DFT results

| compound | system | functional | remark | result |
|---|---|---|---|---|
| substitutional nitrogen impurity (N_O) in amorphous In2O3 | site: O, original bonds: O–In 2.09 Å, O–In 2.10 Å, O–In 2.17 Å | DD-PBE0 | a learned potential made the glass; not checked against measurements, and a related check on crystals missed; one site in one model | reaction energy of filling the O vacancy (negative if favourable) (from ½N2, charge 0 when empty and -1 when filled, Fermi level at the conduction band minimum) 1.03 eV; reaction energy of filling the O vacancy (negative if favourable) (from ½N2, charge +2 when empty and -1 when filled, Fermi level at the conduction band minimum) 1.34 eV |
| F on O's site in amorphous InGaZnO4 of low density (5.24 g/cm³) | at an O site originally bonded to Ga at 1.91 Å, Zn at 1.95 Å, In at 2.17 Å | hybrid DFT (HSE06) | a learned potential made the glass; not checked against measurements; one site in one model | reaction energy of filling the O vacancy (negative if favourable) (from ½F2, charge 0 when empty and +1 when filled, Fermi level at the conduction band minimum) -4.16 eV; reaction energy of filling the O vacancy (negative if favourable) (from ½F2, charge +2 when empty and +1 when filled, Fermi level at the conduction band minimum) -5.16 eV |
| nitrogen incorporated in place of oxygen in an amorphous oxide of In, Ga and Zn in the atomic ratio 5:1:6 | O site originally coordinated by two Zn at 1.90 and 1.93 Å and one In at 2.09 Å | HSE06 (relaxed in HSE06) | a learned potential made the glass; not checked against measurements, and a related check on crystals missed; one site in one model | reaction energy of filling the O vacancy (negative if favourable) (from ½N2, charge 0 when empty and -1 when filled, Fermi level at the conduction band minimum) 0.89 eV; reaction energy of filling the O vacancy (negative if favourable) (from ½N2, charge +2 when empty and -1 when filled, Fermi level at the conduction band minimum) 1.11 eV |
| F on O's site in amorphous In-Ga-Zn oxide (In:Ga:Zn = 1:3:2) | at an O site originally bonded to Ga at 1.82 Å, Zn at 1.99 Å, Zn at 2.00 Å, Zn at 2.02 Å | DFT (r2SCAN) | a learned potential made the glass; not checked against measurements; one site in one model | reaction energy of filling the O vacancy (negative if favourable) (from ½F2, charge 0 when empty and +1 when filled, Fermi level at the conduction band minimum) -4.67 eV; reaction energy of filling the O vacancy (negative if favourable) (from ½F2, charge +2 when empty and +1 when filled, Fermi level at the conduction band minimum) -4.53 eV |
| F on O's site in amorphous In-Zn oxide (In:Zn = 1:5) | at an O site originally bonded to Zn at 1.93 Å, Zn at 1.99 Å, Zn at 2.04 Å, Zn at 2.07 Å | hybrid DFT (HSE06) | a learned potential made the glass; not checked against measurements; one site in one model | reaction energy of filling the O vacancy (negative if favourable) (from ½F2, charge 0 when empty and +1 when filled, Fermi level at the conduction band minimum) -4.84 eV; reaction energy of filling the O vacancy (negative if favourable) (from ½F2, charge +2 when empty and +1 when filled, Fermi level at the conduction band minimum) -3.97 eV |
| fluorine incorporated in place of oxygen in an amorphous oxide of In, Ga and Zn in the atomic ratio 1:3:6 | O site, original bond lengths 1.82 Å (Ga), 1.87 Å (Zn), 1.94 Å (Zn) | DD-PBE0 | a learned potential made the glass; not checked against measurements; one site in one model | reaction energy of filling the O vacancy (negative if favourable) (from ½F2, charge 0 when empty and +1 when filled, Fermi level at the conduction band minimum) -3.17 eV; reaction energy of filling the O vacancy (negative if favourable) (from ½F2, charge +2 when empty and +1 when filled, Fermi level at the conduction band minimum) -5.24 eV |
| F on O's site in amorphous In-Ga-Zn oxide (In:Ga:Zn = 4:2:3) | at an O site originally bonded to Ga at 1.85 Å, In at 2.09 Å, In at 2.14 Å | HSE06 (relaxed in HSE06) | a learned potential made the glass; not checked against measurements; one site in one model | reaction energy of filling the O vacancy (negative if favourable) (from ½F2, charge 0 when empty and +1 when filled, Fermi level at the conduction band minimum) -4.56 eV; reaction energy of filling the O vacancy (negative if favourable) (from ½F2, charge +2 when empty and +1 when filled, Fermi level at the conduction band minimum) -4.51 eV |
| N on O's site in amorphous In-Ga-Zn oxide (In:Ga:Zn = 5:1:3) | at an O site originally bonded to Zn at 2.10 Å, In at 2.10 Å, In at 2.12 Å, In at 2.33 Å | DFT (r2SCAN) | a learned potential made the glass; not checked against measurements, and a related check on crystals missed; one site in one model | reaction energy of filling the O vacancy (negative if favourable) (from ½N2, charge 0 when empty and -1 when filled, Fermi level at the conduction band minimum) 0.81 eV; reaction energy of filling the O vacancy (negative if favourable) (from ½N2, charge +2 when empty and -1 when filled, Fermi level at the conduction band minimum) 1.82 eV |
| N on O's site in amorphous In-Ga-Zn oxide (In:Ga:Zn = 3:1:2) | at an O site originally bonded to Zn at 1.93 Å, Zn at 1.94 Å, In at 2.05 Å | HSE06 (relaxed in HSE06) | a learned potential made the glass; not checked against measurements, and a related check on crystals missed; one site in one model | reaction energy of filling the O vacancy (negative if favourable) (from ½N2, charge 0 when empty and -1 when filled, Fermi level at the conduction band minimum) 0.96 eV; reaction energy of filling the O vacancy (negative if favourable) (from ½N2, charge +2 when empty and -1 when filled, Fermi level at the conduction band minimum) 0.69 eV |
| one Cl atom replacing one O atom in amorphous In-Zn oxide (In:Zn atomic ratio 5:1) | site: O, original bonds: O–In 2.04 Å, O–In 2.07 Å, O–In 2.11 Å | HSE06 (relaxed in HSE06) | a learned potential made the glass; not checked against measurements; one site in one model | reaction energy of filling the O vacancy (negative if favourable) (from ½Cl2, charge 0 when empty and +1 when filled, Fermi level at the conduction band minimum) -1.87 eV; reaction energy of filling the O vacancy (negative if favourable) (from ½Cl2, charge +2 when empty and +1 when filled, Fermi level at the conduction band minimum) -1.75 eV |
| one F atom replacing one O atom in amorphous Ga-Zn oxide (Ga:Zn atomic ratio 5:1) | site: O, original bonds: O–Ga 1.79 Å, O–Ga 1.88 Å, O–Ga 1.91 Å | DD-PBE0 | a learned potential made the glass; not checked against measurements; one site in one model | reaction energy of filling the O vacancy (negative if favourable) (from ½F2, charge 0 when empty and +1 when filled, Fermi level at the conduction band minimum) -1.71 eV |
| nitrogen incorporated in place of oxygen in an amorphous oxide of In, Ga and Zn in the atomic ratio 2:1:2 | O site originally coordinated by two Ga at 1.78 and 1.91 Å and one In at 2.15 Å | HISS | a learned potential made the glass; not checked against measurements, and a related check on crystals missed; one site in one model | reaction energy of filling the O vacancy (negative if favourable) (from ½N2, charge 0 when empty and -1 when filled, Fermi level at the conduction band minimum) 0.80 eV; reaction energy of filling the O vacancy (negative if favourable) (from ½N2, charge +2 when empty and -1 when filled, Fermi level at the conduction band minimum) 0.46 eV |